DFT results

Within CCSD(T)//ωB97X-D3(BJ), the gas-phase dissociative electron attachment e⁻ + AsH2(SiMe3) → AsH(SiMe3)⁻ + H (remark: not checked against measurements) is found to have a thermochemical threshold energy at 0 K of 1.48 eV.